Simulation summary

Formula & Symmetry & Theory & Result \\
\hline
In$_{3}$NbHf$_{4}$ & #123 & DFT-r2SCAN & mean Bader basin volume (Hf) 18.5 Å³; mean Bader basin volume (Nb) 20.4 Å³; mean Bader basin volume (In) 25.3 Å³ \\
Al$_{3}$Cu$_{2}$ & #166 & DFT-r2SCAN & field gradient Vzz (Cu) -0.93 ×10²¹ V/m²; field gradient's asymmetry (Cu) 0.00; quadrupole coupling size (Cu) 4.94 MHz; highest NQR line (Cu) 2.47 MHz \\
Co$_{9}$Nb$_{2}$Y & #166 & DFT-r2SCAN & energy of formation -0.1 eV/atom \\
PbBa$_{3}$Br$_{8}$ & #139 & DFT-HSE06 & calculated band gap 4.7 eV \\
Sn$_{2}$CuPd & #11 & DFT-r2SCAN & states at the Fermi level 0.32 per eV per atom \\
chromium(III) nitride & #63 & r2SCAN shifted to the HSE06 gap & calculated onset above band gap 0.06 eV; onset of direct absorption at 10 per μm 2.57 eV; direct absorption at 589 nm 0.00 per μm; efficiency of an ideal solar cell 0.5 μm thick by direct absorption 12.1 % \\
CdBiTlTe$_{3}$ & #11 & r2SCAN+rVV10 & mean Bader basin volume (Tl) 31.9 Å³; mean Bader basin volume (Bi) 26.7 Å³; mean Bader basin volume (Cd) 21.5 Å³; mean Bader basin volume (Te) 41.7 Å³ \\
PaCo$_{2}$LaO$_{6}$ & #148 & r2SCAN+U & mean electron mass 8.40 m_e \\